Simulation summary

We ran MACE-MPA-0 (machine-learned potential) on tetragonal Mg2PdH4 [I4/mmm, #139] and found that its B0 is 72 GPa.
When tetragonal Zr3MoRu2 [P4/mmm, #123] is calculated with HSE, the B0 is 186 GPa.
When cubic NbIrPb [F-43m, #216] is calculated with PET-OMAD-S (machine-learned potential), the B0 is 169 GPa.
We ran GGA-PBEsol on BeZn3S4 [P-43m] and found that its B0 is 83 GPa.
We ran rVV10 on trigonal HfTiSe2Te2 [P-3m1, #164] and found that its B0 is 34 GPa.
We ran GGA-PBEsol on Al3GaTiO8 [Cm] and found that its B0 is 174 GPa.
When AgSbSe [C2/m] is calculated with GGA-PBEsol, the B0 is 42 GPa.
When La2Ag4ZnIn3 [Amm2] is calculated with r²SCAN, the B0 is 72 GPa.
When monoclinic Gd3RbK2S6 [C2/m, #12] is calculated with HSE, the B0 is 44 GPa.
We ran PET-MAD-S 1.6 (machine-learned potential) on SrPdTe [P-6m2] and found that its B0 is 61 GPa.
We ran HSE on tetragonal TiCoAg [I4mm, #107] and found that its B0 is 146 GPa.
When orthorhombic Ca2TiO4 [Pbam, #55] is calculated with rigid-ion Morse (force field), the B0 is 140 GPa.
We ran PET-OMAD-S (machine-learned potential) on tetragonal CaNiBN [P4/nmm, #129] and found that its B0 is 137 GPa.
We ran GGA-PBEsol on trigonal HgPbSe [P3m1, #156] and found that its B0 is 24 GPa.
When TaAuCu [P-6m2] is calculated with EAM (force field), the B0 is 140 GPa.
We ran MACE-MPA-0 (machine-learned potential) on CaB2ZrO6 [R-3c] and found that its B0 is 107 GPa.